1. TlCuS (#129): r2SCAN, from the elastic constants polycrystalline longitudinal sound velocity 2.24 km/s, polycrystalline transverse sound velocity 1.15 km/s, Debye temperature (TD) derived from the elastic tensor 131 K
2. LuCu3BeS4 (#7): HSE06 formation enthalpy -0.97 eV/atom
3. aluminum sulfide (Al2S3) (#9): DD-r2SCANH calculated bandgap 4.81 eV; vs measured: Al2S3 (P61): band gap = 4.1 eV
4. Sr2SnSe4 (#88): r2SCAN formation enthalpy -1.53 eV/atom